According to rev-vdW-DF2, the ligand dissociation step AlH₂(Me-amd)(ad) → AlH₂(ad) + Me-amd(ad) on the Al/Co-terminated (110) face of CoAl (Me-amd: N,N'-dimethylacetamidinate) (remark: this method puts whole depositions too far uphill) has a reaction energy for separately adsorbed reactants and products of 0.75 eV.

According to r2SCAN+rVV10, the reaction O-H* + HfCp2Me2 → O-Hf(C5H5)Me2* + CpH (HfCp2Me2 = bis(cyclopentadienyl)dimethylhafnium) at a full inhibitor layer of aniline (bound by aniline + OH* → C6H6N* + H2O; 4.2 per nm²), less one molecule per cell, on OH-terminated amorphous HfO₂ (6.7 OH nm⁻²) (1.19 nm² cell) (remark: not checked against measurements; a surface atom is drawn up, over an unknown barrier; one patch of a glass that a learned potential made) has an energy change of reaction from isolated reactants to adsorbed products of 0.99 eV and a reaction energy including product desorption, relative to the separated reactants of 1.02 eV.

At the r2SCAN+rVV10 level, the reaction BH* → B* + H* (decomposition of an adsorbed fragment; the group's H moves to a surface Ge atom that is two bonds from its site) bridging the two atoms of one dimer (Ge and Ge) on Ge-terminated Si(001)-(2×1), clean apart from the reaction site, with Ge as the top atomic layer (2.36 nm² cell) (remark: not checked against measurements; other bonds change too) shows an energy change of the reaction of 0.11 eV.

According to r2SCAN+rVV10, the reaction [C6H17N2Si]* + Mo(NtBu)2(NMe2)2 → NMe2* + [C6H17N2Si]Mo(NtBu)2(NMe2)* (Mo(NtBu)2(NMe2)2 = bis(tert-butylimido)bis(dimethylamido)molybdenum) at a full inhibitor layer of bis(dimethylamino)dimethylsilane (bound by SiMe2(NMe2)2 → SiC6H17N2* + ½ H2; 2.0 per nm²) on bare Mo(110) (1.54 nm² cell) (remark: not checked against measurements) has an energy change of reaction from isolated reactants to adsorbed products of 0.85 eV.

At the RPBE//rev-vdW-DF2 level, the reaction CHCHCCHO* → CHCHCCO* + H* on Ru(10-15) (remark: not checked against measurements) shows a reaction energy for separately adsorbed reactants and products of -0.09 eV.

At the rev-vdW-DF2//r2SCAN+rVV10 level, the reaction O-H* + MoCl5 → O-MoCl4* + HCl at a full inhibitor layer of methanesulfonic acid (bound by MeSO3H + OH* → CH3SO3* + H2O; 3.4 per nm²), less one molecule per cell, on OH-terminated amorphous SiO₂ (4.1 OH nm⁻²) (1.45 nm² cell) (remark: not checked against measurements; one patch of a glass that a learned potential made; the slab has a lower form) shows an energy change of reaction from isolated reactants to adsorbed products of 0.78 eV.

According to r2SCAN+rVV10, the reaction O-H* + HfCp2Cl2 → O-Hf(C5H5)Cl2* + CpH (HfCp2Cl2 = dichlorobis(cyclopentadienyl)hafnium) on amorphous MoO₃ with 4.1 OH/nm² (model of the native oxide on Mo) (1.46 nm² cell) (remark: not checked against measurements; includes a surface proton's move; one patch of a glass that a learned potential made) has a reaction energy including product desorption, relative to the separated reactants of -0.69 eV.

At the optB88-vdW//r2SCAN+rVV10 level, the reaction N-H* + HfCp(NMe2)3 → N-Hf(C5H5)(NMe2)2* + HNMe2 (HfCp(NMe2)3 = (cyclopentadienyl)tris(dimethylamido)hafnium) at a full inhibitor layer of hexafluoroacetylacetone (enol) (bound by Hhfac + NH2* → C5HO2F6* + NH3; 1.7 per nm²) on a-Si₃N₄ with an areal density of 4.3 per nm² for NH₂ and 4.3 per nm² for NH (1.16 nm² cell) (remark: not checked against measurements; a spectator ligand has slipped on or left its metal; its edge-sharing tetrahedra may be unusually reactive; one patch of a glass that a learned potential made; the slab has a lower form) shows an energy change of reaction from isolated reactants to adsorbed products of 1.12 eV.

At the rev-vdW-DF2//r2SCAN+rVV10 level, the reaction SiH2(g) + H* → SiH3* (insertion in a surface bond) at a surface Si atom on H/Si(001)-(2×1) with ε∥ = +3.0% (2.51 nm² cell) (remark: not checked against measurements; a structure isn't fully relaxed) shows an energy change on going from the separated reactants to the product of -2.75 eV.

According to optB88-vdW//rev-vdW-DF2, the reaction cyclo[C(CH2CH3)(Si)CHCHCHCH]* → (EtCp)* + Si* on Ni/Si-terminated NiSi(010) (axes b < a < c) (remark: not checked against measurements) has a reaction energy for separately adsorbed reactants and products of -0.44 eV.

At the PBE0-D3(BJ) on r2SCAN+rVV10 geometries level, the reaction Si-CH3 + NH3 → Si-NH2 + CH4 of one molecule with one Si-CH3 bond in a-SiCN:H with 39 at.% H (modeled as Si₃₆N₂₂C₂₈H₅₄) (at one 1.86 Å bond picked for a low transition state, with the attacked Si bonded to 2 N and 2 C, and the leaving C to 3 H and 1 Si at angles of 110°, 111° and 112° to the bond) (remark: the same calculation in r2SCAN+rVV10 missed its lab check on reaction energies; the glass is a bond-switching model) shows a reaction energy (relative to the gas-phase molecule and pristine glass, by-product in the gas phase, negative if exothermic) of -0.62 eV.

According to r2SCAN+rVV10//rev-vdW-DF2, CHNH* → CNH* + H* on the Mo/N-terminated β-Mo₂N(001) surface (remark: not checked against measurements; the program warned about an electronic state) has a reaction energy for separately adsorbed reactants and products of 0.10 eV.

At the rev-vdW-DF2 level, Cl atom transfer from adsorbed Nb(CH₃)₃Cl₂ to the Si-terminated NbSi₂(101̄2) surface, leaving Nb(CH₃)₃Cl* (remark: this method puts whole depositions too far uphill) shows a reaction energy for separately adsorbed reactants and products of -0.61 eV.

At the r2SCAN+rVV10 level, the reaction Si-O + HF → Si-F + H-O of one molecule with one Si-O bond in porous organosilicate glass (SiCOH) with two methyl groups to three Si (modelled as Si27C18O45H54) (at one 1.63 Å bond picked for a low product, with the attacked Si bonded to 3 O and 1 C, and the leaving O to 2 Si at an angle of 138° to the bond) (remark: this method missed its lab check on reaction energies; the glass is a bond-switching model) shows a product-state energy with the free molecule plus empty glass as the zero of energy (negative = more stable) of -0.67 eV.

At the RPBE//rev-vdW-DF2 level, the surface reaction SiH₃I(ads) → SiH₃(ads) + I(ads) on C49-TiSi₂(021) with Si termination (lattice parameters a < c < b) (remark: not checked against measurements) shows a reaction energy for separately adsorbed reactants and products of -1.36 eV.

According to rev-vdW-DF2, the reaction SiI4* → SiI3* + I* on Si-terminated NiSi2(111) (remark: not checked against measurements; an adsorbate has partly split) has a reaction energy for separately adsorbed reactants and products of -1.18 eV.

At the optB88-vdW//rev-vdW-DF2 level, SiH₂N(CH₃)₂(a) → SiHN(CH₃)₂(a) + H(a) on the Si-terminated (112) face of the tetragonal polymorph of WSi₂ (remark: not checked against measurements; the surface itself rearranges) shows a reaction energy for separately adsorbed reactants and products of 0.00 eV.

At the r2SCAN+rVV10 level, the reaction Y-O + H2O → Y-OH + H-O of one molecule with one Y-O bond in amorphous-phase Y₂Si₂O₇ (at one 2.31 Å bond picked as typical, with the attacked Y bonded to 7 O, and the leaving O to 1 Si and 2 Y at angles of 87° and 127° to the bond) (remark: this method missed its lab check on reaction energies; a learned potential made the glass; other bonds change too; the search is unsure in glasses with a metal; the attacked bond doesn't fully break) shows a product-state energy with the free molecule plus empty glass as the zero of energy (negative = more stable) of -0.03 eV.

At the RPBE//rev-vdW-DF2 level, RuH₂(PF₃)₃* dissociation to RuH(PF₃)₃* + H* over the Ru/Si-terminated CsCl-type RuSi(110) slab (remark: this method puts whole depositions too far uphill) shows a reaction energy for separately adsorbed reactants and products of -0.09 eV.

According to RPBE//rev-vdW-DF2, the reaction SiCl3N(CH3)2* → SiCl2N(CH3)2* + Cl* on Si-terminated ZrSi2(021) (axes c < a < b) (remark: not checked against measurements) has a reaction energy for separately adsorbed reactants and products of -1.00 eV.

At the RPBE//r2SCAN+rVV10 level, the reaction H* + H* → H2(g) (recombinative desorption) at two neighbouring atoms of a step's edge (C-H and C-H) on H-covered 4H-SiC(0001) with bilayer steps (2.62 nm² cell) (remark: not checked against measurements; its electronic state is in doubt) shows a reaction energy to the adsorbed products, before desorption of 3.96 eV and a product desorption energy of -0.03 eV.

At the r2SCAN+rVV10 level, the reaction O-H* + HfCp(OMe)3 → O-Hf(OMe)3* + CpH (HfCp(OMe)3 = (cyclopentadienyl)trimethoxohafnium) on hydroxylated (1̄11) surface of monoclinic ZrO₂, with 4.5 bridging OH groups per nm² (1.33 nm² cell) (remark: not checked against measurements) shows an energy change of reaction from isolated reactants to adsorbed products of -3.23 eV, a reaction energy including product desorption, relative to the separated reactants of -2.55 eV and a by-product desorption energy of 0.69 eV.

At the RPBE//r2SCAN+rVV10 level, the reaction Ga(CH3)3(g) → Ga(CH3)2* + CH3* (dissociative adsorption) at two atoms of one trimer (bare As and bare As) on clean GaAs(111)B-2×2 (1.66 nm² cell) (remark: not checked against measurements; other bonds change too) shows an energy change on going from the separated reactants to the product of 0.99 eV.

According to RPBE//r2SCAN+rVV10, the reaction Cl* + AlMe2* → AlMe2Cl (ligand's removal by a reducing agent's fragment; following AlMe2Cl → AlMe2* + Cl*; the grafted Al is bonded to three Ir of the surface) on bare Ir(111) (1.02 nm² cell) (remark: not checked against measurements) has an overall reaction energy, products separated of 0.43 eV, a reaction energy to the adsorbed products, before desorption of -0.25 eV and a product desorption energy of 0.68 eV.

At the optB88-vdW//r2SCAN+rVV10 level, the reaction [C4H9S]* + MoO2Br2 → Br* + [C4H9S]MoO2Br* at a full inhibitor layer of butanethiol (bound by BuSH → C4H9S* + ½ H2; 5.6 per nm²), less one molecule per cell, on bare TiN(100) (1.78 nm² cell) (remark: not checked against measurements; in the adsorbed product the ligand only bridges to the surface; other bonds change too; the reference layer relaxed to a lower form) shows an energy change of reaction from isolated reactants to adsorbed products of -1.73 eV.

According to r2SCAN+rVV10, the reaction Si-O + HF → Si-F + H-O of one molecule with one Si-O bond in organosilicate glass (SiCOH) with 25% of its bridges as Si-CH₂-Si (Si₃₂C₁₆O₄₈H₃₂ model) (at one 1.63 Å bond picked for a low transition state, with the attacked Si bonded to 3 O and 1 C, and the leaving O to 2 Si at an angle of 138° to the bond) (remark: this method missed its lab check on reaction energies; the glass is a bond-switching model) has a product-state energy with the free molecule plus empty glass as the zero of energy (negative = more stable) of -0.48 eV.

According to RPBE//r2SCAN+rVV10, the reaction MoOCl4 → MoOCl3* + Cl* (dissociative adsorption) on pristine Al(111) surface (1.10 nm² cell) (remark: not checked against measurements) has an energy change on going from the separated reactants to the product of -1.75 eV.

At the r2SCAN on r2SCAN+rVV10 geometries level, the reaction Si-H + H2O → Si-OH + H2 of one molecule with one Si-H bond in a-SiC:H with 42 at.% H (modeled as Si₄₀C₄₄H₆₀) (lowest found in a search over such bonds) (remark: the same calculation in r2SCAN+rVV10 missed its lab check on reaction energies; the glass is a bond-switching model) shows a reaction energy (relative to the gas-phase molecule and pristine glass, by-product in the gas phase, negative if exothermic) of -0.97 eV.

At the RPBE//r2SCAN+rVV10 level, the reaction BuSH → SH* + C4H9* (BuSH = butanethiol) on pristine Cu(100) (1.01 nm² cell) (remark: not checked against measurements) shows a ΔE_r for forming the adsorbed products from the non-interacting reactants, with the surface annealed of 0.18 eV.

According to optB88-vdW//r2SCAN+rVV10, the reaction O-H* + MoO2Cl2 → O-MoO2Cl* + HCl at a full inhibitor layer of phenol (bound by phenol + OH* → C6H5O* + H2O; 3.6 per nm²) on OH-terminated amorphous Al₂O₃ (7.2 OH nm⁻²) (1.11 nm² cell) (remark: not checked against measurements; one patch of a glass that a learned potential made; the slab has a lower form) has an energy change of reaction from isolated reactants to adsorbed products of 0.15 eV.

According to rev-vdW-DF2, the elementary step *MoOBr₄ → *MoOBr₃ + *Br on tetragonal-phase MoSi₂(110) with mixed Mo/Si termination (remark: this method puts whole depositions too far uphill) has a reaction energy for separately adsorbed reactants and products of -0.68 eV.

At the r2SCAN on r2SCAN+rVV10 geometries level, the reaction Si-F + HBr → Si-Br + HF of one molecule with one Si-F bond in 7 at.% F-doped silica glass (SiOF) modeled as Si₃₆F₈O₆₈ (at one 1.58 Å bond picked as typical, with the attacked Si bonded to F at 1.58, O at 1.60, O at 1.62 and O at 1.62 Å, and the leaving F to 1 Si) (remark: the same calculation in r2SCAN+rVV10 missed its lab check on reaction energies; the glass is a bond-switching model) shows a reaction energy (relative to the gas-phase molecule and pristine glass, by-product in the gas phase, negative if exothermic) of 0.99 eV.